DFT results

According to HSE, SnPb3Te4 [R-3m] has a computed energy gap of 0.92 eV.

At the HISS+SOC level, SnInCu [P4_2/mmc] shows a computed energy gap of 0.00 eV.

At the M08-HX level, InGa2AlAs4 [Pmm2] (+1.6% biaxial strain in the (100) plane) shows a computed energy gap of 3.48 eV.

According to r²SCAN, AuMg3Ca2 [R-3m] has a computed energy gap of 0.00 eV.

At the DFT-LDA level, TiK2O3 [Imm2] shows a computed energy gap of 3.28 eV.

According to WC, Ta3W2Nb [P4/mmm] has a computed energy gap of 0.00 eV.

According to v2-sregTM, HgCd5S4Te2 [R3] has a computed energy gap of 0.45 eV.

At the evGW0@r2SCAN level, Zr2Co2BiSb [P-4m2] (1 + 1 superlattice) shows a computed energy gap of 1.00 eV.

According to MS-B86bl, Au2Ba [P6/mmm] (on the lattice of BaCu2) has a computed energy gap of 0.00 eV.

According to GGA-PBEsol, BaMgBiH [P4/nmm] has a computed energy gap of 0.46 eV.

According to HSE, Cr3Rb3Te5S [Cm] has a computed energy gap of 0.93 eV.

According to HSE, ZrO2 [Pca2_1] (+0.5% biaxial strain in the (010) plane) has a computed energy gap of 5.48 eV. As measured, ZrO2 (phase not stated) has a band gap of 5.8 eV (gate oxide).